| crystal | space group | case | method | result |
|---|---|---|---|---|
| orthorhombic Mg2Sr2SiGe | Pmc2_1 | fixed Ba2Mg2SiGe cell | r2SCAN meta-GGA | average nearest-neighbor distance ⟨dNN⟩ 3.024 Å; average distance from the Sr site to its 16 nearest neighbors 3.714 Å |
| Pt2Pd3Si4 | P3m1 | on the lattice of Pt2Ni3Si4 | r2SCAN meta-GGA | average nearest-neighbor distance ⟨dNN⟩ 2.324 Å; average distance from the Pd site to the atoms in its nearest-neighbour shell 2.424 Å |